Calculated properties

r²SCAN gives ZrNiIr (Imma) a bulk modulus B of 224 GPa.